First-principles data

## Ti6NbMo [R-3m]
DFT-r2SCAN results
ΔE$_f$: 0.04 eV per atom

## Ca$_2$SiO$_4$ [Pna2$_1$]
DFT-r2SCAN results
ΔE$_f$: -3.31 eV per atom
observed: Ca2SiO4 (β, P21/c): formation enthalpy = -543.7 kcal/mol, or -3.368 eV/atom (298 K)

## PdHf$_2$Se$_6$ [C2/m]
r2SCAN+rVV10 results
ΔE$_f$: -0.99 eV per atom

## ZnBeCl$_4$ [I$\bar{4}$]
DFT-r2SCAN results
ΔE$_f$: -1.51 eV per atom

## Cs$_2$GeSe$_3$ [C2/m]
r2SCAN+rVV10 results
ΔE$_f$: -1.07 eV per atom

## Bi$_2$MoO$_6$ [Fmm2]
r2SCAN+rVV10 results
ΔE$_f$: -1.79 eV per atom

## CaCN$_2$ [P6$_3$/mmc]
DFT-PBEsol results
ΔE$_f$: -0.92 eV per atom
observed: CaCN2 (R-3m): formation enthalpy = -84 kcal/mol (298 K)

## LaSBr [P2$_1$/c]
DFT-r2SCAN results
ΔE$_f$: -2.45 eV per atom

## ThGe [Fm-3m]
DFT-r2SCAN results
ΔE$_f$: -0.91 eV per atom

## YRhH$_3$ [Cmcm]
DFT-PBEsol results
ΔE$_f$: -0.70 eV per atom

## Zr(SeO$_3$)F$_2$ [Pnma]
DFT-r2SCAN results
ΔE$_f$: -2.59 eV per atom

## La$_4$NiN$_4$ [I4/mmm]
DFT-r2SCAN results
ΔE$_f$: -1.37 eV per atom